Calculated properties

- amorphous InGaZnO4 quenched at 270 K/ps, O atom (bonded to 1 In, 2 Ga and 1 Zn; 3.04 Å from the defect) at an O vacancy (charge 0; the missing O was bonded to 1 In, 1 Ga and 1 Zn; nearest metals Ga at 1.6 Å, In at 2.4 Å, Zn at 2.5 Å, Zn at 2.8 Å and In at 3.0 Å): HSE06 on r2SCAN geometries (remark: such values missed their lab check; a learned potential made the glass; it may ionize in a larger cell) ¹⁷O C_Q -2.39 MHz